DFT results

formula & functional & result \\
\hline
Fe3Si(111)/La2O2Se(0001) interface & r2SCAN+rVV10 & smallest cross-interface atomic separation 1.87 Å; interface dipole Δ 0.955 eV \\
Pm-3m NiAl(110) on C2/c GdNbO4(010) & r2SCAN+rVV10 & smallest cross-interface atomic separation 1.91 Å; interface dipole Δ 1.25 eV \\
PdCoO2(0001)/TmOI(001) interface, lattice match 2 & r2SCAN+rVV10 & smallest cross-interface atomic separation 2.55 Å; interface dipole Δ 0.878 eV \\
Ni2Si(100)/SrSiO3(11-1) interface & r2SCAN+rVV10 & smallest cross-interface atomic separation 1.85 Å; interface dipole Δ 0.824 eV \\
Tb(0001)/Sc2Si2O7(010) interface, lattice match 2 & r2SCAN+rVV10 & smallest cross-interface atomic separation 2.25 Å; interface dipole Δ 1.30 eV \\
Ta2AlC(0001)/BaO(100) interface & r2SCAN+rVV10 & smallest cross-interface atomic separation 1.98 Å; interface dipole Δ 4.29 eV \\
TaB2(0001)/Cu2ZnSiTe4(103) interface & r2SCAN+rVV10 & smallest cross-interface atomic separation 2.56 Å; interface dipole Δ 0.0484 eV \\
TiSi2(010) [Fddd]/Nd2O2Te(103) interface, lattice match 2 & r2SCAN+rVV10 & smallest cross-interface atomic separation 1.78 Å; interface dipole Δ 1.25 eV \\
Ti(10-10)/BeSiN2(100) interface & r2SCAN+rVV10 & smallest cross-interface atomic separation 2.28 Å; interface dipole Δ 0.667 eV \\
Hf2Si(001)/cubic GeTe(100) interface & r2SCAN+rVV10 & smallest cross-interface atomic separation 2.45 Å; interface dipole Δ -0.0701 eV \\
TaSi2(10-10)/SrTiO3(110) interface & r2SCAN+rVV10 & smallest cross-interface atomic separation 1.70 Å; interface dipole Δ -0.0657 eV \\
Re(0001)/ScBO3(10-11) interface & r2SCAN+rVV10 & smallest cross-interface atomic separation 2.15 Å; interface dipole Δ 1.30 eV \\
Ti2O3(11-20)/Ni3Se2(11-20) interface & r2SCAN+rVV10 & smallest cross-interface atomic separation 1.84 Å; junction contact potential -0.645 eV \\
Sb2Te(0001)/GaSb(111)A interface & r2SCAN+rVV10 & smallest cross-interface atomic separation 2.71 Å \\
Cmcm YGe3(010) on P63/mmc Ru2B3(10-12) & r2SCAN+rVV10 & smallest cross-interface atomic separation 2.08 Å \\
PtCoO2(11-20)/Zr3GeO8(101) interface & r2SCAN+rVV10 & smallest cross-interface atomic separation 1.86 Å; interface dipole Δ 0.401 eV \\
Pb(110)/Dy2O3(110) interface & r2SCAN+rVV10 & smallest cross-interface atomic separation 2.34 Å; interface dipole Δ 1.42 eV \\
Fm-3m Ag(100) on I4/m Ga2Te5(121) & r2SCAN+rVV10 & smallest cross-interface atomic separation 2.71 Å; interface dipole Δ -0.624 eV \\
ScPd3(110)/BeTe(110) interface & r2SCAN+rVV10 & smallest cross-interface atomic separation 2.26 Å; interface dipole Δ -0.248 eV \\
Au(100)/CaSc2O4(001) interface & r2SCAN+rVV10 & smallest cross-interface atomic separation 2.15 Å; interface dipole Δ 1.10 eV \\
P-31m Ta2N(11-2-1) on F-43m GaSb(110) & r2SCAN+rVV10 & smallest cross-interface atomic separation 2.64 Å; interface dipole Δ -0.0387 eV \\
Xe(100)/SiB3(100) interface, lattice match 2 & r2SCAN+rVV10 & smallest cross-interface atomic separation 3.05 Å \\
PrMg(100)/La4Ti3O12(10-14) interface, lattice match 2 & r2SCAN+rVV10 & smallest cross-interface atomic separation 2.40 Å; interface dipole Δ 0.522 eV \\
P63/mmc Dy(0001) on R-3m RbErS2(10-14) & r2SCAN+rVV10 & smallest cross-interface atomic separation 2.70 Å; interface dipole Δ 1.13 eV \\
Ag(111)/ZnTiO3(0001) interface & r2SCAN+rVV10 & smallest cross-interface atomic separation 2.64 Å; interface dipole Δ 0.0429 eV \\
Au(110)/GaAs(110) interface & r2SCAN+rVV10 & smallest cross-interface atomic separation 2.49 Å; interface dipole Δ 0.419 eV \\
PtSe2(0001)/Cu2GeS3(010) interface & r2SCAN+rVV10 & smallest cross-interface atomic separation 3.20 Å; interface dipole Δ -0.00416 eV \\
Im-3m Nb(110) on R-3m B6As(01-12) & r2SCAN+rVV10 & smallest cross-interface atomic separation 2.26 Å; interface dipole Δ 0.367 eV \\
P63/mmc Zr3Al3C5(0001) on P4/nmm SrHCl(001) & r2SCAN+rVV10 & smallest cross-interface atomic separation 2.48 Å; interface dipole Δ 0.0241 eV \\
PtIn2(110)/Cu2SiS3(010) interface & r2SCAN+rVV10 & smallest cross-interface atomic separation 2.38 Å; interface dipole Δ -0.497 eV \\
Fm-3m Ag(100) on Cmc21 BaZnF4(010), fit 2 & r2SCAN+rVV10 & smallest cross-interface atomic separation 2.53 Å; interface dipole Δ 0.722 eV \\
Ba2BiSbO6(01-12)/NbFeSb(100) interface, lattice match 3 & r2SCAN+rVV10 & smallest cross-interface atomic separation 1.80 Å \\